DFT results

A vacancy–H defect pair (v_Si–H_i) in Si (q = 0, point group Cs) was studied in RPBE at r²SCAN's lattice, where its defect bond length d_H-Si from a single-k-point calculation in the 64-site supercell equals 1.503 Å.